When ScOI (Pmmn) is calculated with r2SCAN+D4, the barrier height for layer gliding is 3.25 meV/Å² and the sliding energy barrier (higher value if there are two interlayer gaps) is 3.25 meV/Å².